Computed values

1. TiCoSi in Pnma, no. 62, -1% uniaxial strain along [100]: CHGNet 0.3.0 (machine-learned potential) volume 13.1 Å^3/atom